Calculated properties

| formula | space group | theory | result |
|---|---|---|---|
| Pd-In-Sn compound Pd₃InSn₂ | #63 | r²SCAN | ε_2 at 0.5 eV excluding the intraband (Drude) term 72; ε_2 at 0.75 eV excluding the intraband (Drude) term 44; ε_2 at 1 eV excluding the intraband (Drude) term 26; ε_2 at 1.25 eV excluding the intraband (Drude) term 13; ε_2 at 1.5 eV excluding the intraband (Drude) term 8.6; ε_2 at 2 eV excluding the intraband (Drude) term 8.0 |
| RbMgScO3 | Cmcm | r²SCAN | average net Bader charge per Rb atom 0.79 e; average net Bader charge per Mg atom 1.75 e; average net Bader charge per Sc atom 2.00 e; average net Bader charge per O atom -1.51 e |
| Mg3Rh2Pd | P4/mmm | r²SCAN | heat of formation -0.6 eV atom⁻¹ |
| AgPbZnCl₅ (silver lead zinc chloride) | #15 | r2SCAN+rVV10 | 4d orbital population per Ag atom (occupied states) 9.9; occupied Ag 4d band center relative to the valence band maximum -1.42 eV; 6s orbital population per Pb atom (occupied states) 2.0; occupied Pb 6s band center relative to the valence band maximum -6.06 eV; 6p orbital population per Pb atom (occupied states) 1.2; 3d orbital population per Zn atom (occupied states) 10 |